Relaxed structures from a DFT study of the gas-phase protolysis Al(NH2)F2 + NH3 → Al(NH2)2F + HF

They can include metastable forms and fragments. Learned potentials proposed many of the starting structures.

The reactants' complex (1 Al, 2 F, 5 H and 2 N atoms, singlet), relaxed in ωB97X-D3(BJ):
10
pbc="F F F"
Al 0.309 0.705 0.149
F -0.734 1.7 1.004
F 1.072 1.369 -1.187
N 1.227 -0.503 1.095
H 2.153 -0.803 0.83
H 1.123 -0.594 2.094
N -1.103 -0.333 -0.864
H -1.042 -1.322 -0.638
H -2.031 0 -0.618
H -0.974 -0.219 -1.866
